Computed values

According to DFT-HSE06, a mercury atom occupying a gallium lattice site (HgGa) in InGaZnO4 (IGZO) in P2/m (cation-ordered structure, lowest-energy configuration for each charge state) (remark: not checked against measurements) has a minimum principal component of the elastic dipole tensor, charge state -1, Fermi level at the valence band maximum (positive for expansion) of 11.4 eV, an intermediate principal double-force moment of the defect (elastic dipole, positive = expansive), charge -1, Fermi level at the top of the valence band of 14.2 eV and a highest elastic dipole principal value for the defect with charge -1, Fermi level at the top of the valence band (expansion positive) of 17.3 eV.

According to rev-vdW-DF2, the band of the C-H stretch of CH bonded to two C and Hf (the higher in wavenumber of 2 such; 4 modes per cell) at the reacting site after the step O-H* + Hf(MeCp)2Me(OMe) → O-Hf(MeCp)2(OMe)* + CH4 on hydroxylated α-Al2O3(0001), with 15.3 bridging OH per nm² (1.4 nm² cell) (remark: not checked against measurements; the product may have lower forms) has a per-cell infrared absorption intensity for light polarized normal to the surface of 4.4 km/mol.

At the rev-vdW-DF2//r²SCAN+rVV10 level, H2O adsorbed on a full inhibitor layer of (diethylamino)trimethylsilane (bound by SiMe3(NEt2) + H* → SiC3H9* + C4H11N; 2.5 per nm²) on a-HfO2 (6.7 OH/nm²) (1.19 nm² periodic slab model) (remark: r2SCAN+rVV10 missed its lab check on layers' densities and losses; one patch of a glass that a learned potential made) shows a non-dissociative adsorption energy (negative if bound) of -0.78 eV.

At the B2GP-PLYP-D3(BJ)//ωB97X-D3(BJ) level, the gas-phase dissociative electron attachment e⁻ + InH2Me → InHMe + H⁻ (remark: not checked against measurements) shows a thermochemical threshold E_th(0 K) of 2.43 eV.

At the r²SCAN on r²SCAN+rVV10 geometries level, the reaction Si-CH3 + H2O → Si-OH + CH4 of one molecule with one Si-CH3 bond in organosilicate glass (SiCOH) with two methyl groups to three Si (modelled as Si27C18O45H54) (at one 1.83 Å bond picked for a low transition state, with the attacked Si bonded to 3 O and 1 C, and the leaving C to 3 H and 1 Si at angles of 110°, 111° and 113° to the bond) (remark: barely checked against measurements; the glass is a bond-switching model; probably about 0.2 eV too low, to judge by coupled cluster on molecules) shows a relative TS energy ΔE_TS (w.r.t. the gas-phase reactant and guest-free glass) of 1.73 eV and a reaction barrier measured from the molecule's most stable state beside the bond of 1.99 eV.

At the PBEsol on HSE06 geometries level, a boron–carbon defect pair (BSi–CSi) in beta-silicon nitride (charge +1, spin 1, about Cs symmetry, nucleus: C with 3 N at 1.37 to 1.39 Å, part of the defect, 2.85 Å from the atom with the most spin) shows a ¹³C isotropic hyperfine parameter a_iso of 0.41 MHz, a dipolar ¹³C hyperfine coupling constant T (A∥ = a_iso + 2T) of 0.61 MHz and a Voronoi atomic spin population ρ of 0.005 electrons.

According to PW6B95-D3(BJ)//ωB97X-D3(BJ), the pre-reactive complex for the protonolysis reaction ScCl3 + N2H4 → Sc(NH2NH)Cl2 + HCl in the gas phase (singlet spin state) (remark: not checked against measurements) has an enthalpy at 298 K with respect to the infinitely separated reactants of -152.7 kJ/mol.

According to DFT-PBEsol, polar orthorhombic (Pca21) Hf0.5Zr0.5O2 with Ca on 3.12% of the cation sites and compensating vacancies on 1.56% of the O sites ((111) film at +3% biaxial strain, one quasi-random Zr16Hf15CaO63 cell, uniform polarization reversal with the polar and spacer layers swapping roles) (remark: not checked against measurements) has an energy barrier for polarization reversal of 56.3 meV per formula unit, an end-point energy difference of the switching path (final minus initial) at fixed dopant arrangement of 7.6 meV per formula unit and a ferroelectric polarization P_s along c, half of the total reversal 2P_s of 41.4 μC/cm2.

According to r²SCAN+rVV10, a neutral P atom on N's site in H-covered AlN(0001)-2×2 with N adatoms (computational cell spanning 1.00 nm^2) (remark: its k-points omit Γ, so the gap may be too wide) has a calculated gap of the thin slab with its surface states (with P in the fourth atomic layer) of 3.69 eV and a calculated gap of the thin slab with its surface states (with P in the sixth atomic layer) of 3.97 eV.

At the RPBE at r²SCAN's lattice level, interstitial H in Si2N2O in Cmc21 (charge +1, C1 symmetry) shows a bond length r(H–N) in the defect centre of 1.040 angstrom and a d(H···O) from the defect H to the closest acceptor it faces of 2.461 angstrom.

According to ωB97M-V/SMD//B3LYP-D4 with no outer waters, [Cu(NH2OH)(OH)](aq) (linear, singlet, ligand bound by 1 amine N, protonated at O on N; ligand, in any protonation state: hydroxylamine) has a Cu–N(amino) WBI of 0.26 and a Wiberg index for the copper–hydroxide bond of 0.31.

At the HSE06 on r²SCAN geometries level, an In atom (neighbours O at 2.18, 2.19, 2.20, 2.21, 2.24 and 2.27 Å; nearest metal Ga at 2.98 Å; 5.17 Å from the defect) at an O vacancy (charge +1; the missing O was bonded to 1 In and 2 Ga; nearest metals Ga at 1.8 Å, Ga at 2.3 Å, In at 3.3 Å, In at 3.3 Å and Ga at 3.5 Å) in amorphous phase of In-Ga-Zn-O with 1:2:1 cation stoichiometry (remark: not checked against measurements; a learned potential made the glass; this method's Ga and In couplings were 30 to 70% too small in two measured radicals; the isotropic part lacks core polarization; this form is never the stable one in HSE06) shows a ¹¹⁵In Fermi contact hyperfine coupling of 40.7 MHz, a smallest-magnitude eigenvalue of the In-115 hyperfine matrix of 39.9 MHz, an A_mid(¹¹⁵In) (hyperfine principal value of intermediate magnitude) of 40.0 MHz and a principal value of A(¹¹⁵In) with the largest magnitude of 42.2 MHz.